Q: What does r2SCAN meta-GGA give for an O atom (bonded to 2 In and 1 Zn; 1.68 Å from the defect) at interstitial H (charge +1; as a hydroxyl; nearest metals Ga at 2.5 Å, Zn at 2.5 Å, Zn at 2.9 Å, In at 3.1 Å and In at 3.4 Å) in amorphous InGaZnO4 of low density (5.24 g/cm³) (remark: not checked against measurements; a learned potential made the glass; without the cell's charged background, about 0.2 eV higher per unit of positive charge; with the core hole its sign may differ)?
A: The initial-state ΔBE(O 1s) vs. the O mean in the defect-free film is -0.47 eV and the initial-state ΔBE(O 1s) vs. the same atom without the defect is 0.29 eV.

Task: estimate the r2SCAN meta-GGA result for the point defect Ge_{W} in cubic W in Im-3m, No. 229.
Answer: defect relaxation volume (216-site supercell) -1.6 Å³, separation between the defect atom and its nearest W neighbour 2.77 angstrom and Bader net charge of the germanium atom forming the defect -0.42 e

Q: What does PW6B95-D3(BJ)//ωB97X-D3(BJ) (ωB97X-V for some structures) give for the gas-phase reaction Ru(C6H6) + Si(OH)(NH2)3 → RuH(OSi(NH2)3)(C6H6) (second reactant: a molecular model of a silanol on nitride; surface modeled: silicon nitride) (remark: not checked against measurements)?
A: The molar reaction enthalpy ΔrH at T = 298 K is -146.8 kJ/mol.

Q: What does DFT (PBEsol) give for Cl replacing Si at a (011) twin boundary in NiSi (MnP-type) (areal solute density 1.51 atoms/nm²) (remark: not checked against measurements)?
A: The segregation energy at the most favourable site relative to the corresponding bulk NiSi site, negative if bound is -0.35 eV.

Task: estimate the r2SCAN meta-GGA result for tetragonal Y-Au compound YAu2 in I4/mmm, No. 139 (remark: not checked against measurements).
Answer: ħ²ω_p² (Drude, E ∥ a) 23.0 eV² and squared Drude plasma frequency (ħω_p)² along c 26.1 eV²

Task: estimate the LAK on r2SCAN geometries result for an In atom (bonded to 6 O; to 5 O without the defect; 3.53 Å from the defect) at interstitial H (charge -1; as a hydroxyl; nearest metals Zn at 2.3 Å, Ga at 2.5 Å, In at 2.7 Å, In at 2.7 Å and In at 2.7 Å) in amorphous In-Ga-Zn oxide (In:Ga:Zn = 3:2:1) (remark: such values missed their lab check, which had only other elements; a learned potential made the glass; it may ionize in a larger cell; metals trap two of the electrons, and in HSE06 such forms are almost never as stable as charge +1; includes a lasting rearrangement of the glass).
Answer: quadrupole coupling constant C_Q of ¹¹⁵In 169 MHz

Task: estimate the rev-vdW-DF2//r2SCAN+rVV10 result for the reaction MoO2Br2 → MoO2Br* + Br* on monoclinic ZrO2(-111), hydroxylated (4.5 bridging OH per nm²) (1.33 nm² surface unit cell) (remark: r2SCAN+rVV10 missed its lab check on barriers; an approximate top, which may be no true saddle; an unconfirmed saddle; includes a rearrangement of the surface; the adsorbed molecule has a nearly broken bond).
Answer: surface reaction barrier starting from the adsorbed state 0.04 eV

Q: What does r2SCAN+rVV10 give for the reaction C6H12BO3* + H* → C6H13BO3 at a full inhibitor layer of pinacolborane (bound by HBpin + H* → BC6H12O2* + H2; 3.3 per nm²) on amorphous HfO2 with 6.7×10¹⁴ OH/cm² (1.19 nm² surface unit cell) (remark: one patch of a glass that a learned potential made)?
A: The dTS(H–O) of the bond formed in the reaction is 0.98 angstrom, the O–H separation at the saddle point for the bond that breaks is 2.06 angstrom, the O–Hf separation at the saddle point for the bond that breaks is 2.41 angstrom, the lower bound on the magnitude of the imaginary vibrational frequency at the transition state is 122 cm-1 and the zero-point energy change from the reactant state to the transition state is 0.00 eV.

Q: What does harmonic transition-state theory on optB88-vdW//rev-vdW-DF2 give for the Langmuir–Hinshelwood step H2* + Cl* → HCl* + H* on the (0001) surface of Ru precovered with 6.9 Cl per nm² (1.02 nm² surface supercell) (remark: the same calculation in rev-vdW-DF2 missed its lab check on clean surfaces' barriers)?
A: The log10 of the forward rate coefficient in s⁻¹ per surface site at 200 °C, for unit coverages of the reactants is -1.8, the log10 of the forward rate coefficient in s⁻¹ per surface site at 300 °C, for unit coverages of the reactants is 0.1 and the log10 of the forward rate coefficient in s⁻¹ per surface site at 400 °C, for unit coverages of the reactants is 1.4.

Q: What does optB88-vdW//rev-vdW-DF2 give for the elementary step BH3* → BH2* + H* on Cl-covered Rh(111) with 7.0 preadsorbed Cl atoms per nm² (1.01 nm² surface supercell) (remark: not checked against measurements)?
A: The reaction energy with each species adsorbed separately is -0.28 eV.

Task: estimate the B2GP-PLYP-D3(BJ)//ωB97X-D3(BJ) result for the reaction BClI(g) → BI(g) + Cl(g) (remark: not checked against measurements).
Answer: bond strength (BDE, 0 K) 3.79 eV

Task: estimate the r2SCAN meta-GGA result for Ca/Si co-substituted wurtzite GaN with cation-site fractions of 25% Ca and 25% Si (zero stress, single Ga24Ca12Si12N48 SQS, lowest-energy unconstrained switching path found, 48 f.u. reversed) (remark: not checked against measurements).
Answer: energy barrier for polarization reversal 53.9 meV per formula unit

Q: What does ωB97X-D3(BJ) give for the gas-phase conversion of the N,N'-dimethylacetamidinate complex Rh(Me-amd)(CO) to RhH(Me-amd)(NH2)(CO) by oxidative addition of NH3 (Me-amd: N,N'-dimethylacetamidinate)?
A: The activation entropy at 298 K and 1 bar relative to the separated reactants on the singlet surface is -154.3 J/(mol K) and the vibrational zero-point component of Δ‡H on the singlet PES referenced to the separated reactants is -3.0 kJ/mol.

Q: What does HSE06 hybrid DFT give for the point defect Cu_{Si} in diamond cubic Si in Fd-3m, No. 227 (charge +1, spin 1, about C3v symmetry, nucleus: Cu with 4 Si at 2.35 to 2.42 Å, part of the defect and with the most spin) (remark: the ground state is unsure)?
A: The spin-up minus spin-down electron count in the atom's Voronoi cell is 0.354 electrons, the PAW-sphere s spin population of the atom is -0.003 electrons, the PAW-sphere p spin population of the atom is 0.076 electrons and the d-orbital spin population in the atom's PAW sphere is 0.068 electrons.

Q: What does r2SCAN-D4//ωB97X-D3(BJ) give for the gas-phase dissociative ionization e⁻ + Sn(OH)(dmap) → Sn(dmap) + OH⁺ + 2 e⁻ (dmap: 1-dimethylamino-2-propoxo) (remark: not checked against measurements)?
A: The 0 K thermochemical threshold energy is 17.05 eV.

Task: estimate the r2SCAN meta-GGA result for an O atom (bonded to 3 Ga; 2.45 Å from the defect) at an O vacancy holding two H (charge 0; as two H on metals; the missing O was bonded to 4 Ga; nearest metals Ga at 1.6 Å, Ga at 2.1 Å, Ga at 2.3 Å, Ga at 2.3 Å and Ga at 3.2 Å) in amorphous In-Ga oxide (In:Ga = 1:2) (remark: such values missed their lab check; a learned potential made the glass).
Answer: ¹⁷O NMR quadrupolar coupling parameter C_Q 5.61 MHz and EFG asymmetry parameter η 0.48